Calculations on a Si vacancy near the interface of SiO₂ on the polar faces of 4H-SiC (model 3) (5.8 Å into 4H-SiC from interface 1 (Si face, (0001), 4H-SiC/SiO₂), site bonded to 4 C) with TASK (remark: one site in one model; shallow levels aren't counted; the defect moves or rebonds away from this site; includes a wider rearrangement of the stack) yield a q(E_F = E_VBM), 4H-SiC of 2 e and a stable charge state at the CBM of 4H-SiC of -3 e.